{"compound": "Ba₂MnB₂O₆", "space_group": "C2/m", "method": "HISS", "remark": "not the ground state; doubtful", "hole mass (harmonic mean over directions) [m_e]": 1.461}
{"compound": "cesium vanadium chloride (CsVCl₆)", "space_group": "C2/m", "method": "MS0", "remark": "doubtful", "hole mass (harmonic mean over directions) [m_e]": 3.280}
{"compound": "In₂SeS", "space_group": "P6₃mc", "system": "nanosheet, 2-layer slab", "method": "rVV10", "hole mass (harmonic mean over directions) [m_e]": 2.694}
{"compound": "cesium indium bromide (CsInBr₃)", "space_group": "P-1", "method": "DFT-r2SCAN", "remark": "doubtful", "hole mass (harmonic mean over directions) [m_e]": 2.015}
{"compound": "GaAl₂In₃P₃Sb₃", "space_group": "Pmm2", "method": "DFT-r2SCAN", "hole mass (harmonic mean over directions) [m_e]": 0.243, "shear modulus (Hill average) [GPa]": 33.66, "Young's modulus (Hill average) [GPa]": 85.20, "energy of mixing from GaAl5P3Sb3 and GaIn5P3Sb3 in the Pmm2 structure [meV/atom]": 5.011, "Poisson's ratio (Hill average)": 0.266, "Vickers hardness (empirical estimate) [GPa]": 5.083}
{"compound": "CdSn₅TeS₅", "space_group": "Cm", "method": "DFT-PBEsol", "remark": "doubtful: the gap is so narrow that the bands may be inverted", "hole mass (harmonic mean over directions) [m_e]": 0.180}
{"compound": "Ba₆Mg₆As₅PH₆", "space_group": "P31m", "method": "DFT-r2SCAN", "hole mass (harmonic mean over directions) [m_e]": 0.610, "energy of mixing from BaMgAsH and BaMgPH in the P3m1 structure [meV/atom]": 0.321}
{"compound": "Nb₂Sn₃S₆Se₄", "space_group": "Cm", "method": "TASK", "remark": "doubtful: the gap is so narrow that the bands may be inverted", "hole mass (harmonic mean over directions) [m_e]": 0.672}
{"compound": "HfS2", "space_group": "R-3m", "system": "sheet, 1 layer", "method": "mTASK", "hole mass (harmonic mean over directions) [m_e]": 0.293}
{"compound": "W₃Mo₂S₅Se₅", "space_group": "Cm", "method": "r2SCAN+D3(BJ)-ATM", "hole mass (harmonic mean over directions) [m_e]": 0.807}
{"compound": "zinc cadmium sulfide (ZnCd₄S₅)", "space_group": "I-4", "method": "DFT-PBEsol", "hole mass (harmonic mean over directions) [m_e]": 0.288, "median energy of the optical transitions [eV]": 5.590}
{"compound": "magnesium yttrium telluride (MgY₂Te₄)", "space_group": "C2/m", "method": "DFT (LDA)", "hole mass (harmonic mean over directions) [m_e]": 0.330}
{"compound": "UO₂F₂", "space_group": "R-3m", "system": "nanosheet, 3-layer slab", "method": "DFT-r2SCAN", "hole mass (harmonic mean over directions) [m_e]": 4.843}
{"compound": "magnesium mercury sulfide (MgHgS₂)", "space_group": "Pmn2₁", "method": "DFT-r2SCAN", "remark": "doubtful", "hole mass (harmonic mean over directions) [m_e]": 0.687}
{"compound": "B₈P₆SbAs", "space_group": "Amm2", "method": "DFT-PBEsol", "remark": "doubtful: it relaxed to a cell whose proportions differ from the given one's by over 8%", "hole mass (harmonic mean over directions) [m_e]": 0.277, "energy of mixing from B4P3As and B4P3Sb in the I-42m structure [meV/atom]": 7.188}
{"compound": "MgAg2GeSe4", "space_group": "C2", "method": "mBJ", "hole mass (harmonic mean over directions) [m_e]": 0.700, "median energy of the optical transitions [eV]": 5.657}
{"compound": "Mg₂GeSe₄", "space_group": "I-42m", "method": "TASK", "remark": "doubtful", "hole mass (harmonic mean over directions) [m_e]": 1.531}
{"compound": "InGaAl₄P₂Sb₄", "space_group": "Cm", "method": "DFT-r2SCAN", "hole mass (harmonic mean over directions) [m_e]": 0.197, "shear modulus (Hill average) [GPa]": 35.70, "Young's modulus (Hill average) [GPa]": 89.71, "energy of mixing from GaAl2PSb2 and InAl2PSb2 in the Imm2 structure [meV/atom]": 1.121, "Poisson's ratio (Hill average)": 0.257, "Vickers hardness (empirical estimate) [GPa]": 5.391}
{"compound": "thallium zinc fluoride (Tl₂ZnF₄)", "space_group": "I4/mmm", "method": "GLLB-SC", "hole mass (harmonic mean over directions) [m_e]": 3.487}
{"compound": "ZnAlGaSiAs₄", "space_group": "I-4", "method": "rVV10", "hole mass (harmonic mean over directions) [m_e]": 0.114, "shear modulus (Hill average) [GPa]": 39.99, "Young's modulus (Hill average) [GPa]": 99.10, "highest zone-centre vibration of the computed cell [cm⁻¹]": 362.6, "energy of mixing from ZnGa2SiAs4 and ZnAl2SiAs4 in the I-42m structure [meV/atom]": 1.076, "Poisson's ratio (Hill average)": 0.239}
{"compound": "lanthanum scandium lutetium sulfide (LaScLu₂S₆)", "space_group": "Pmn2₁", "method": "DFT-r2SCAN", "hole mass (harmonic mean over directions) [m_e]": 0.643, "energy of mixing from LaLuS3 and ScLuS3 in the Pnma structure [meV/atom]": 6.959}
{"compound": "sodium copper silver chloride (Na₄CuAgCl₆)", "space_group": "Cmmm", "method": "DFT (LDA)", "remark": "doubtful", "hole mass (harmonic mean over directions) [m_e]": 1.999}
{"compound": "C₃Sn₃Si₂", "space_group": "Cm", "method": "DFT-HSE06", "hole mass (harmonic mean over directions) [m_e]": 0.296}
{"compound": "4H-AgI", "system": "nanosheet, 3-layer slab", "method": "rVV10", "hole mass (harmonic mean over directions) [m_e]": 0.473}
{"compound": "InGaSTe", "space_group": "R3m", "method": "TM", "hole mass (harmonic mean over directions) [m_e]": 0.305}
{"compound": "K₂C₄N₄IBr", "space_group": "C2/m", "method": "DFT-r2SCAN", "remark": "doubtful", "hole mass (harmonic mean over directions) [m_e]": 1.873}
{"compound": "Ba3SrO4", "space_group": "Cmmm", "method": "MN12-SX", "hole mass (harmonic mean over directions) [m_e]": 0.992}
{"compound": "zirconium titanium platinum silicide (ZrTiPt₂Si₂)", "space_group": "R3m", "method": "DFT-PBEsol", "hole mass (harmonic mean over directions) [m_e]": 0.623, "shear modulus (Hill average) [GPa]": 69.62, "Young's modulus (Hill average) [GPa]": 184.1, "elastic constant C11 [GPa]": 277.0, "elastic constant C12 [GPa]": 124.0}
{"compound": "K₂PbSeTe", "space_group": "P2₁/m", "method": "DFT-HSE06", "hole mass (harmonic mean over directions) [m_e]": 0.638}
{"compound": "magnesium cadmium tin oxide (MgCdSn₂O₆)", "space_group": "R3", "method": "PBEsol+D3", "hole mass (harmonic mean over directions) [m_e]": 2.147}
{"compound": "NaSbSe₂", "space_group": "C2/m", "method": "TASK", "remark": "doubtful", "hole mass (harmonic mean over directions) [m_e]": 0.784}
{"compound": "Ag₂CdP₂S₆", "space_group": "C2/c", "method": "r2SCAN+D4", "hole mass (harmonic mean over directions) [m_e]": 1.085}